First-principles data

r2SCAN+rVV10 gives cation-deficient wurtzite ZnO with 2.08% of cation sites vacant to compensate Sn on 2.08% of cation sites (no applied stress, one SQS realization with cell contents Zn$_{46}$SnO$_{48}$, uniformly poled (one domain)) a clamped-ion piezoelectric constant e33 of -0.62 C/m², an internal-strain part of the piezoelectric constant e33 of 2.13 C/m² and a clamped-ion elastic constant C33 of 306 GPa.
ωB97M-V//ωB97X-D3(BJ) gives the pre-reactive complex for gas-phase ligand exchange between W(CH$_3$)$_6$ and Zn(C$_2$H$_5$)$_2$ to form W(C$_2$H$_5$)(CH$_3$)$_5$ and Zn(C$_2$H$_5$)(CH$_3$) (singlet state) (remark: not checked against measurements) an enthalpy at 298 K relative to the separated reactants of -18.7 kJ/mol.
CCSD(T)//ωB97X-D3(BJ) gives the ligand redistribution TaHBr$_4$(g) + BH$_3$(g) → TaH$_2$Br$_3$(g) + BH$_2$Br(g) (remark: not checked against measurements) a reaction enthalpy at 298 K of 55.0 kJ/mol.
B3LYP-D4/C-PCM predicts that the aqueous cleavage of the Si-N bond of Si(NH2)3-NH2 (a cluster model of silicon nitride) by water (4 further explicit waters, in pure water, associative path) (remark: this method missed its lab check; ωB97M-V's Si-N barriers are far below those from measured etch rates) has a Gibbs energy rise at 25 °C (between the two points that set ωB97M-V's barrier) of 73.1 kJ/mol.
rev-vdW-DF2 gives the band of the N-H stretch of hydrogen-bonded NH bonded to two Si (one mode per cell) at the reacting site before the step O-H* + SiMe3(NMe2) → O-SiMe3* + HNMe2 on β-Si$_3$N$_4$(0001) with 6.0 OH/nm² and 6.0 NH/nm² (simulation cell of 1.5 nm²) a mean length of the stretching bonds of 1.032 Å.
rev-vdW-DF2 gives Zr(CH$_3$)$_2$* → Zr(CH$_3$)* + CH$_3$* on the Si-terminated ZrSi$_2$(021) surface (c < a < b) (remark: this method puts whole depositions too far uphill) a reaction energy (each species adsorbed separately) of -0.70 eV.
GGA-PBEsol gives diffusion of Ga through the fcc Ir lattice (remark: the same calculation in r2SCAN missed its lab check) an activation energy including any defect formation of 4.29 eV.
DD-r2SCAN gives nitrogen on the oxygen site in anatase (titanium dioxide) (total magnetic moment 1 μB for q = +2 and 0 μB for q = +1, metastable configuration at q = +2) (remark: one charge is never the lowest (negative U); such values missed their lab check) a vertical emission energy if radiative (electron capture at charge +2) of 0.11 eV and a vertical photoionization energy (electron release from charge +1) of 2.72 eV.